Computed values

## HfSSe, sheet
PBEsol results
cell length a: 3.650 Å
mean nearest-neighbour (NN) spacing: 2.568 Å
thickness between the outermost atoms: 3.009 Å
average distance from Se to its 3 nearest neighbors: 2.658 Å

## trigonal HfTaAlC (space group P-3m1)
r2SCAN results
electronic DOS in a window of about ±0.4 eV centered on the Fermi energy: 0.303 states/eV per atom

## hcp scandium, (0001) surface, d_slab = 20.3 Å
PBEsol results
electron work function: 3.55 eV
experiment: Sc (hcp, P63/mmc): work function = 3.5 eV

## hexagonal tantalum ditelluride (space group P63mc), two-dimensional crystal, 2 monolayers
PBE+D3(BJ) results
cleavage energy: 0.70 J/m²

## hexagonal CsTaTe3 (space group P63/mmc), (10-10) surface, d_slab = 13.8 Å
r2SCAN results
electronic DOS in a window of about ±0.2 eV centered on the Fermi energy: 0.340 states/eV per atom

## tetragonal ordered AlAs0.5P0.5 (space group P-4m2), neutral vacant phosphorus site (VP), relative to the pure elements, supercell of 32 atoms
MACE-MPA-0 (machine-learned potential) results
formation energy E_f: 3.60 eV

## delafossite PdCoO2, substitutional nitrogen impurity at the oxygen site (NO), substitution level 1/14
PBE results
substitution energy E_sub: 2.33 eV

## orthorhombic GeSc2SeTe3 (space group Imm2), (010) surface, d_slab = 8.7 Å
r2SCAN results
ionization energy: 4.61 eV